{"compound": "SnCdTlKSe₄", "space_group": "I222, no. 23", "method": "DFT (PBEsol)", "remark": "doubtful", "average electron effective mass [m_0]": 0.44}
{"compound": "Y3PSb2", "space_group": "P-3m1", "system": "+1.5% biaxial strain in the (0001) plane", "method": "DFT (r2SCAN)", "volume per atom [A^3/atom]": 27.9}
{"compound": "indium monoselenide", "space_group": "I4/mmm, no. 139", "system": "-1% biaxial strain in the (110) plane", "method": "DFT (r2SCAN)", "strain along the (110) plane normal [%]": 0.532}
{"compound": "MoTaSi₂C₄", "space_group": "P3m1, no. 156", "method": "PET-OMat-S (machine-learned potential)", "bulk modulus B0 [GPa]": 199}
{"compound": "C6H4BrN3", "space_group": "Fdd2", "method": "r2SCAN+D3(BJ)", "volume per atom [A^3/atom]": 12.0}
{"compound": "Cr₇V", "space_group": "I4/mmm, no. 139", "system": "at 2 GPa", "method": "HISS", "calculated energy band gap [eV]": 0.00}
{"compound": "aluminum diboride", "space_group": "P6/mmm, no. 191", "system": "+1.2% shear strain between [11-20] and [1-100]", "method": "DFT (r2SCAN)", "mean NN distance [Å]": 1.938, "distance from aluminum to the closest atom in its first coordination shell [Å]": 2.371, "longest center-to-vertex distance in the Al coordination polyhedron [Å]": 2.386}
{"compound": "magnesium cyanamide", "space_group": "C2/m, no. 12", "method": "rev-vdW-DF2", "remark": "doubtful", "average electron effective mass [m_0]": 0.94}
{"compound": "Co3Pd5", "space_group": "P4/mmm", "system": "-1.5% biaxial strain in the (001) plane", "method": "DFT (PBEsol)", "lattice parameter a [Å]": 2.626, "lattice parameter c [Å]": 15.07, "density ρ [g/cc]": 11.33, "mean NN distance [Å]": 2.586, "distance from palladium to the closest atom in its first coordination shell [Å]": 2.577, "longest center-to-vertex distance in the Pd coordination polyhedron [Å]": 2.802}
{"compound": "Cd₃Au₄Sc₂", "space_group": "P-3m1, no. 164", "method": "DFT (LDA)", "density of states N(E) averaged over approximately EF ± 0.2 eV [states/eV per atom]": 0.526}
{"compound": "ordered Ba₀.₅Ca₀.₅Te", "space_group": "P4/mmm, no. 123", "method": "DFT (LDA)", "calculated Eg (direct) [eV]": 1.243}
{"compound": "C₄H₈CuN₂O₄", "space_group": "P2₁/c, no. 14", "method": "vdW-DF-cx", "net magnetic moment μ [μB per atom]": 0.05}
{"compound": "Nb2S2SeTe", "system": "sheet", "method": "DFT (r2SCAN)", "density of states N(E) averaged over approximately EF ± 0.2 eV [states/eV per atom]": 0.717}
{"compound": "HfTi₂BaO₆", "space_group": "P4/mmm, no. 123", "method": "PBEsol+DMFT", "highest long-lived on-site d-electron moment in the paramagnetic (PM) phase [Bohr magnetons]": 0.206, "largest unscreened (instantaneous) d-shell local moment [Bohr magnetons]": 1.264, "quasiparticle mass enhancement 1/Z": 1.287}
{"compound": "YHCl₂", "space_group": "P6₃/mmc, no. 194", "system": "+0.5% uniaxial strain along [1-100]", "method": "HSE06+D3(BJ)", "calculated Eg (direct) [eV]": 5.320, "hole eff. mass (directional harmonic avg.) [m_0]": 1.455, "elastic strain energy [meV per atom]": 0.166, "uniaxial stress (tension positive) [GPa]": 0.561}
{"compound": "Li3In", "space_group": "I4/mmm", "method": "DFT (r2SCAN)", "calculated energy band gap [eV]": 0.00}